Computed values

Formula  Space group  System  Functional  Remark  Result
a-VSi₂  -  melt-quench structure, spins initialised parallel  LDA on PBEsol geometries  not fully relaxed; a learned potential made the glass  mean local moment magnitude 0.00 μ_B; largest per-atom magnetic moment in magnitude 0.00 μ_B
cubic CoSi₂  #225  random substitution of silicon by cobalt, 12.1 per 100 lattice sites, i.e. 18% of the Si sublattice, ferromagnetic initialization  PBEsol  -  mean absolute local magnetic moment 0.18 μ_B; max. abs. site magnetic moment 1.44 μ_B
cubic Cu  #225  random substitution of copper by cobalt, c = 12.0/100 per lattice site, FM starting guess  r2SCAN on PBEsol geometries  from only two cells; this functional tends to overestimate metals' moments  mean absolute local magnetic moment 0.22 μ_B; max. abs. site magnetic moment 1.85 μ_B
a-Ni₆₀Al₁₅C₂₅  -  melt-quench structure, spins initialised parallel  r2SCAN on PBEsol geometries  some light atoms bonded to each other; this functional tends to overestimate metals' moments; a learned potential made the glass  mean local moment magnitude 0.00 μ_B; largest per-atom magnetic moment in magnitude 0.00 μ_B